Computed values

## Fe(110) on CaF2(110) (fluorite structure)
r²SCAN+rVV10 results
separation between the metal and substrate slabs: 2.35 Å

## Ga(010) on BN(110) (zinc blende structure)
r²SCAN+rVV10 results
separation between the metal and substrate slabs: 1.81 Å

## interface between Ag(111) and MgF2(101) (rutile structure)
r²SCAN+rVV10 results
separation between the metal and substrate slabs: 2.48 Å

## interface between TiN(001) and Al-ended LiAlO2(101) (γ-LiAlO2 structure)
r²SCAN+rVV10 results
separation between the metal and substrate slabs: 1.86 Å

## Pd(001) on Al2O3(100) (β-gallia structure)
r²SCAN+rVV10 results
separation between the metal and substrate slabs: 2.37 Å

## interface between Re(0001) and Al2O3(0001) (corundum structure)
r²SCAN+rVV10 results
separation between the metal and substrate slabs: 2.38 Å

## interface between Ir(111) and YVO4(110) (zircon structure)
r²SCAN+rVV10 results
separation between the metal and substrate slabs: 1.81 Å

## interface between Li(110) and PtCoO2(11−20) (delafossite structure)
r²SCAN+rVV10 results
separation between the metal and substrate slabs: 0.99 Å

## interface between Pt(111) and Si-ended La2SiO5(010) (X1 oxyorthosilicate structure)
r²SCAN+rVV10 results
separation between the metal and substrate slabs: 2.04 Å

## interface between Cu(001) and HfO2(210) (polar orthorhombic hafnia structure)
r²SCAN+rVV10 results
separation between the metal and substrate slabs: 1.80 Å

## interface between Cu(001) and WO3(010) (monoclinic tungsten trioxide structure)
r²SCAN+rVV10 results
separation between the metal and substrate slabs: 1.49 Å

## Al(111) on Li2O(111) (antifluorite structure)
r²SCAN+rVV10 results
separation between the metal and substrate slabs: 2.86 Å

## Ir(111) on SnO2(101) (rutile structure)
r²SCAN+rVV10 results
separation between the metal and substrate slabs: 1.96 Å

## interface between Nb(110) and Y2SiO5(−111) (X2 oxyorthosilicate structure)
r²SCAN+rVV10 results
separation between the metal and substrate slabs: 1.50 Å

## interface between NiAl(110) and SiC(10−10) (4H structure)
r²SCAN+rVV10 results
separation between the metal and substrate slabs: 1.56 Å

## interface between Ta(110) and Ta2O5(111) (B-type pentoxide structure)
r²SCAN+rVV10 results
separation between the metal and substrate slabs: 1.31 Å

## interface between Pt(111) and WC-ended W2C(110) (ζ-Fe2N structure)
r²SCAN+rVV10 results
separation between the metal and substrate slabs: 1.56 Å

## interface between Zn(0001) and MgSiN2(100) (β-NaFeO2 structure)
r²SCAN+rVV10 results
separation between the metal and substrate slabs: 2.61 Å

## interface between V(110) and TiC(110) (rock salt structure)
r²SCAN+rVV10 results
separation between the metal and substrate slabs: 1.23 Å

## interface between Ta(110) and RuSi(110) (caesium chloride structure)
r²SCAN+rVV10 results
separation between the metal and substrate slabs: 2.05 Å

## interface between Ti(0001) and TaSi2(11−21) (C40 structure)
r²SCAN+rVV10 results
separation between the metal and substrate slabs: 1.92 Å

## Ni(001) on Ga2O3(01−12) (corundum structure)
r²SCAN+rVV10 results
separation between the metal and substrate slabs: 1.68 Å

## interface between Ag(111) and HfSiO4(101) (zircon structure)
r²SCAN+rVV10 results
separation between the metal and substrate slabs: 2.45 Å

## Ga(010) on C(0001) (graphite structure)
r²SCAN+rVV10 results
separation between the metal and substrate slabs: 3.61 Å